Within MACE-MPA-0 (machine-learned potential), AlCuPt2Co2 (P4mm, #99) is found to have a c44 of 113.2 GPa, a ν_VRH of 0.323, a longitudinal sound velocity v_l (polycrystalline) of 4.835 km s⁻¹, a polycrystalline shear wave velocity of 2.473 km s⁻¹ and an elastic Debye temperature θ_D of 350.0 K.
Within PET-OMAD-S (machine-learned potential), Cu2NbTiSi4 (P4mm, #99) is found to have a c44 of 109.9 GPa, a ν_VRH of 0.249, a longitudinal sound velocity v_l (polycrystalline) of 6.662 km s⁻¹, a polycrystalline shear wave velocity of 3.852 km s⁻¹ and an elastic Debye temperature θ_D of 533.9 K.
Within PET-MAD-S 1.6 (machine-learned potential), V2Ru3Zn (P4/mmm) is found to have a c44 of 77.93 GPa, a ν_VRH of 0.300, a longitudinal sound velocity v_l (polycrystalline) of 5.664 km s⁻¹, a polycrystalline shear wave velocity of 3.027 km s⁻¹ and an elastic Debye temperature θ_D of 423.1 K.
Within rVV10, SnGeSb2Te5 (R3m, #160) is found to have a c44 of 10.79 GPa and a ν_VRH of 0.312.
Ta3B2 (P4/mbm, #127) was studied in PET-OMAD-S (machine-learned potential), where its c44 equals 179.7 GPa, its ν_VRH equals 0.228, its longitudinal sound velocity v_l (polycrystalline) equals 5.552 km s⁻¹, its polycrystalline shear wave velocity equals 3.296 km s⁻¹ and its elastic Debye temperature θ_D equals 469.6 K.
Within PET-OMat-S (machine-learned potential), InTi2LaC (P4/mmm, #123) is found to have a c44 of 31.11 GPa, a ν_VRH of 0.273, a longitudinal sound velocity v_l (polycrystalline) of 5.207 km s⁻¹, a polycrystalline shear wave velocity of 2.910 km s⁻¹ and an elastic Debye temperature θ_D of 355.9 K.
CuCo3 (P4/mmm, #123) was studied in SevenNet-l3i5 (machine-learned potential), where its c44 equals 107.8 GPa, its ν_VRH equals 0.332, its longitudinal sound velocity v_l (polycrystalline) equals 5.125 km s⁻¹, its polycrystalline shear wave velocity equals 2.572 km s⁻¹ and its elastic Debye temperature θ_D equals 385.5 K.
Within PET-OMAD-S (machine-learned potential), V2IrC (R3m) is found to have a c44 of 111.5 GPa, a ν_VRH of 0.297, a longitudinal sound velocity v_l (polycrystalline) of 6.297 km s⁻¹, a polycrystalline shear wave velocity of 3.385 km s⁻¹ and an elastic Debye temperature θ_D of 502.8 K.